DFT results

adsorbed indium cluster of 4 atoms on clean α-Al₂O₃(0001), lowest flat-lying form; r²SCAN+rVV10 (remark: the flat form isn't level); shortest In-In distance within the cluster: 2.98 Å; shortest distance to a surface O atom: 2.26 Å; net Bader charge on the cluster: 0.90 e; net Hirshfeld spin moment on the cluster: 0.0 μB; adhesion energy against the free cluster frozen in this shape (positive if bound): 4.32 eV
In_3 on clean Ti-terminated TiN(111), lowest flat-lying form; PBEsol (remark: the slab's magnetism may be an artefact); shortest In-In distance within the cluster: 3.03 Å; shortest distance to a surface Ti atom: 2.86 Å; net Bader charge on the cluster: -1.29 e; net Hirshfeld spin moment on the cluster: 0.0 μB; adhesion energy against the free cluster frozen in this shape (positive if bound): 7.36 eV
In_4/H:Si(100)-(2×1), each dimer atom singly H-capped, lowest flat-lying form; r²SCAN+rVV10 (remark: the flat form isn't level); shortest In-In distance within the cluster: 2.96 Å; shortest distance to a surface H atom: 2.16 Å; net Bader charge on the cluster: 0.99 e; net Hirshfeld spin moment on the cluster: 0.0 μB; adhesion energy against the free cluster frozen in this shape (positive if bound): 2.02 eV